DFT results

HfSiS in P4/nmm was studied in r2SCAN, where its magnetic moment equals 0.00 Bohr magnetons per atom.
Within r2SCAN, Hf2S6Zr in C2/m is found to have a magnetic moment of 0.00 Bohr magnetons per atom.
KNaSe3 in Cmc21 was studied in r²SCAN+rVV10, where its magnetic moment equals 0.00 Bohr magnetons per atom.
Within HSE06, Cu2Al2Se3S in C2 is found to have a magnetic moment of 0.00 Bohr magnetons per atom.
In2Mg2Te5 in P-3m1 was studied in rev-vdW-DF2, where its magnetic moment equals 0.00 Bohr magnetons per atom.
CaZnAs4 in I41/a was studied in r2SCAN, where its magnetic moment equals 0.00 Bohr magnetons per atom.
Te4Zn3 in C2 was studied in r²SCAN+rVV10, where its magnetic moment equals 0.00 Bohr magnetons per atom.
PtSbTh in P63mc was studied in r2SCAN, where its magnetic moment equals 0.00 Bohr magnetons per atom.
Li2HPO4 in Pmn21 was studied in r2SCAN, where its magnetic moment equals 0.00 Bohr magnetons per atom.
strontium gallium sulfide (SrGa2S4) in I-4 was studied in r2SCAN, where its magnetic moment equals 0.00 Bohr magnetons per atom.
Within HSE06, F6PbRaSr in Imm2 is found to have a magnetic moment of 0.00 Bohr magnetons per atom.
Within PBEsol, BO4PbSm in Amm2 (remark: 4f moments left out) is found to have a magnetic moment of 0.00 Bohr magnetons per atom.
WOSCl6 in P1 was studied in r²SCAN+rVV10, where its magnetic moment equals 0.00 Bohr magnetons per atom.
sodium hexafluorovanadate(III) (Na3VF6) in C2/m was studied in r²SCAN+U (remark: the magnetic order is undecided), where its magnetic moment equals 0.20 Bohr magnetons per atom.
Ac4BrSb3 in Pm-3m was studied in r²SCAN+rVV10, where its magnetic moment equals 0.00 Bohr magnetons per atom.
S4Se2TiZr in Pm was studied in r²SCAN+rVV10, where its magnetic moment equals 0.00 Bohr magnetons per atom.
Within PBEsol, CuGeZn in F-43m is found to have a magnetic moment of 0.00 Bohr magnetons per atom.
NbSb3Sc2 in R-3m was studied in PBE, where its magnetic moment equals 0.00 Bohr magnetons per atom.
Within PBEsol, LaRhIn in P-62m is found to have a magnetic moment of 0.00 Bohr magnetons per atom.
Within HSE06, Ag2GaITe2 in I-4m2 is found to have a magnetic moment of 0.00 Bohr magnetons per atom.
LiMnSb in P63mc was studied in r²SCAN+rVV10, where its magnetic moment equals 0.00 Bohr magnetons per atom.
Within r²SCAN+rVV10, TlInPo in P3m1 is found to have a magnetic moment of 0.00 Bohr magnetons per atom.
Cs4BaI6 in Immm was studied in r²SCAN+rVV10, where its magnetic moment equals 0.00 Bohr magnetons per atom.
Within r2SCAN, PtSe8Tl7 in Fm-3m is found to have a magnetic moment of 0.00 Bohr magnetons per atom.